{"formula": "amorphous InGaZnO4 (a-InGaZnO4)", "case": "H atom (neighbours In at 1.84 Å (which has 4 O), In at 2.00 Å (4 O); nearest O at 2.65 and 2.74 Å) at an O vacancy holding one H (charge +1; as H on metal; the missing O was bonded to 2 In and 1 Zn; nearest metals In at 2.0 Å, In at 2.2 Å, Zn at 2.6 Å, Ga at 3.4 Å and Ga at 3.6 Å)", "xc": "LAK on r2SCAN geometries", "remark": "such values missed their lab check, which had only other elements; a learned potential made the glass; includes a lasting rearrangement of the glass", "electric quadrupole coupling constant C_Q of the ²H nucleus [MHz]": 0.046, "quadrupolar asymmetry parameter η_Q": 0.66}
{"formula": "amorphous indium gallium oxide with an atomic In:Ga ratio of 1:1", "case": "H atom (neighbours Ga at 1.60 Å (which has 3 O), In at 1.97 Å (5 O); nearest O at 2.50 and 2.60 Å) at an O vacancy holding one H (charge +1; as H on metal; the missing O was bonded to 1 In and 2 Ga; nearest metals Ga at 1.8 Å, In at 2.0 Å, Ga at 2.7 Å, Ga at 3.0 Å and In at 3.2 Å)", "xc": "LAK on r2SCAN geometries", "remark": "such values missed their lab check, which had only other elements; a learned potential made the glass", "electric quadrupole coupling constant C_Q of the ²H nucleus [MHz]": 0.080, "quadrupolar asymmetry parameter η_Q": 0.27}
{"formula": "amorphous indium gallium zinc oxide with an atomic ratio of In:Ga:Zn = 5:1:6", "case": "H atom (neighbours In at 1.80 Å (which has 4 O), Zn at 1.90 Å (4 O); nearest O at 2.42 and 2.49 Å) at an O vacancy holding one H (charge +1; as H on metal; the missing O was bonded to 2 In and 2 Zn; nearest metals Zn at 2.0 Å, In at 2.3 Å, Zn at 2.4 Å, In at 2.5 Å and Zn at 2.9 Å)", "xc": "r2SCAN", "remark": "such values missed their lab check, which had only other elements; a learned potential made the glass", "electric quadrupole coupling constant C_Q of the ²H nucleus [MHz]": 0.045, "quadrupolar asymmetry parameter η_Q": 0.52}
{"formula": "amorphous indium gallium oxide with an atomic In:Ga ratio of 1:5", "case": "H atom (of a hydroxyl; nearest O at 0.976 and 1.84 Å; its O has Ga at 1.98 Å (which has 5 O), In at 2.29 Å (5 O), In at 2.57 Å (4 O)) at interstitial H (charge -1; as a hydroxyl; nearest metals Ga at 2.6 Å, Ga at 2.6 Å, In at 2.8 Å, Ga at 3.1 Å and Ga at 3.1 Å)", "xc": "r2SCAN", "remark": "such values missed their lab check, which had only other elements; a learned potential made the glass; metals trap two of the electrons, and in HSE06 such forms are almost never as stable as charge +1", "electric quadrupole coupling constant C_Q of the ²H nucleus [MHz]": 0.257, "quadrupolar asymmetry parameter η_Q": 0.04}
{"formula": "amorphous In-Ga-Zn oxide (In:Ga:Zn = 3:2:1)", "case": "H atom (neighbours In at 1.94 Å (which has 5 O), Ga at 2.05 Å (5 O), In at 2.29 Å (5 O); nearest O at 2.59 and 2.61 Å) at an O vacancy holding one H (charge -1; as H on metal; the missing O was bonded to 3 In and 1 Ga; nearest metals Ga at 2.0 Å, In at 2.3 Å, In at 2.3 Å, In at 2.8 Å and Zn at 3.5 Å)", "xc": "r2SCAN", "remark": "such values missed their lab check, which had only other elements; a learned potential made the glass; it may ionize in a larger cell; metals trap two of the electrons, and in HSE06 such forms are almost never as stable as charge +1; includes a lasting rearrangement of the glass", "electric quadrupole coupling constant C_Q of the ²H nucleus [MHz]": 0.023, "quadrupolar asymmetry parameter η_Q": 0.53}
{"formula": "amorphous indium zinc oxide with an atomic In:Zn ratio of 1:1", "case": "H atom (of a hydroxyl; nearest O at 0.999 and 1.58 Å; its O has Zn at 1.98 Å (which has 5 O), In at 2.24 Å (5 O)) at interstitial H (charge -1; as a hydroxyl; nearest metals Zn at 2.4 Å, Zn at 2.4 Å, Zn at 2.5 Å, In at 2.7 Å and In at 3.0 Å)", "xc": "LAK on r2SCAN geometries", "remark": "such values missed their lab check, which had only other elements; a learned potential made the glass; it may ionize in a larger cell; metals trap two of the electrons, and in HSE06 such forms are almost never as stable as charge +1", "electric quadrupole coupling constant C_Q of the ²H nucleus [MHz]": 0.189, "quadrupolar asymmetry parameter η_Q": 0.10}
{"formula": "amorphous indium gallium zinc oxide with an atomic ratio of In:Ga:Zn = 4:2:3", "case": "H atom (neighbours Zn at 1.82 Å (which has 3 O), Zn at 1.82 Å (3 O), In at 2.13 Å (4 O); nearest O at 2.67 and 2.81 Å) at an O vacancy holding one H (charge +1; as H on metal; the missing O was bonded to 2 In and 2 Zn; nearest metals Zn at 1.8 Å, Zn at 1.9 Å, In at 2.0 Å, In at 2.6 Å and In at 3.7 Å)", "xc": "r2SCAN", "remark": "such values missed their lab check, which had only other elements; a learned potential made the glass", "electric quadrupole coupling constant C_Q of the ²H nucleus [MHz]": -0.034, "quadrupolar asymmetry parameter η_Q": 0.32}
{"formula": "amorphous Ga-Zn oxide (Ga:Zn = 1:1)", "case": "H atom (of a hydroxyl; nearest O at 0.973 and 1.93 Å; its O has Zn at 1.97 Å (which has 4 O), Zn at 1.98 Å (4 O), Zn at 2.26 Å (4 O)) at interstitial H (charge -1; as a hydroxyl; nearest metals Zn at 2.5 Å, Ga at 2.6 Å, Zn at 2.6 Å, Zn at 2.6 Å and Zn at 2.6 Å)", "xc": "HSE06 on r2SCAN geometries", "remark": "such values missed their lab check, which had only other elements; a learned potential made the glass; it may ionize in a larger cell; metals trap two of the electrons, and in HSE06 such forms are almost never as stable as charge +1; includes a lasting rearrangement of the glass", "electric quadrupole coupling constant C_Q of the ²H nucleus [MHz]": 0.268, "quadrupolar asymmetry parameter η_Q": 0.02}